PBEsol predicts that rhombohedral As7 Ga6 In1 [R3m] (under biaxial strain of +1.6% in the (11-20) plane) has an energy relative to the unstrained cell of 4.903 meV/atom and a mean in-plane stress, positive in tension of 2.147 GPa.
LAK gives cubic Ga1 In3 N4 [P-43m] (under biaxial strain of +1.5% in the (001) plane) an energy relative to the unstrained cell of 2.872 meV/atom and a mean in-plane stress, positive in tension of 2.314 GPa.